Within HSE06 ΔSCF on r2SCAN+rVV10 geometries, a surface O atom (bonded to H and Si, and to Ru of the adsorbate; 0.3 Å below the adsorbate-free surface's top heavy atom) beside the adsorbed product of the step O-Ru(C5H5)* + H2 → O-RuH* + CpH (earlier: RuCp2 binds at O-H and loses Cp as CpH) on (101) face of alpha-cristobalite SiO$_2$ carrying 4.9 hydroxyls per square nanometre as single silanols (coverage 0.61 per nm²) (remark: its lab check passed, but had no case like this; the product may have lower forms) is found to have an O 1s core ionization energy (relative to the vacuum level of the surface with no adsorbate, calibrated using one experimental peak) of 539.48 eV and an oxygen 1s core-electron binding energy shift (ΔCEBE) from the same level in the substrate of 1.53 eV.
Within r2SCAN+rVV10, the added Al atom (originally bonded to 5 F) carrying 2 hfac (the surface has 2 F fewer) on α-AlF$_3$(01$\bar{1}$2) carrying one AlF$_3$ adspecies (1.92 nm² cell) (remark: crowded by its periodic images) is found to have an Al Bader charge of 2.63 e, a total net charge on the ligands (Bader) of -1.71 e, a Δz of the Al atom (positive outward) of 0.58 angstrom, a bond length from the Al atom to its nearest bonded surface atom of 1.75 angstrom and a remaining surface coordination of the Al atom, ligands excluded of 2.